DFT results

Crystal	Symmetry	System	Method	Remark	Result
ordered Ba$_{0.5}$Sr$_{0.5}$O	P4/mmm	(110)-oriented surface, 10.9 Å film	HSE06@PBE	-	ionization potential 4.27 eV
Pb4SnSe4Te	R3m	-	WC	doubtful: it includes the strain energy of another functional's geometry	energy of formation -0.55 eV per atom
IrNiGeSi	Pmm2	(110) surface, 4.5 Å film	MACE-MPA-0 (machine-learned potential)	-	surface energy 0.83 J/m²
tantalum	Im-3m	-	DFT (LDA)	-	density of states within about 0.4 eV of the Fermi level 1.332 states/eV per atom
ordered AgAsS$_{1.5}$Te$_{0.5}$Se	Cm	-	DFT (PBEsol)	-	energy of formation 0.03 eV per atom
lithium nitrate	R-3c	neutral missing N atom, 40-atom cell, from the pure elements	DFT (LDA)	doubtful: it includes the strain energy of another functional's geometry	defect formation energy 3.58 eV
potassium bismuth sulfide	R-3m	(11-20)-oriented surface, 8.2 Å film	DFT (PBEsol)	-	mean distance to the nearest neighbour 2.709 Å; distance between the film's outermost nuclei 6.704 Å; shortest distance between two atoms 2.556 Å
YSc$_{2}$Al$_{2}$N$_{5}$	C2/m	-	DFT (PBEsol)	-	volume 10.9 Å³ per atom